Computed values

Compound	Space group	System	Method	Total spin magnetic moment of the cell [Bohr magnetons]	Largest atomic spin magnetic moment [Bohr magnetons]
LiCrP2O7	#4	neutral vacancy on the O sublattice (site 1 of 7), supercell of 44 atoms	DFT (r2SCAN)	12	2.620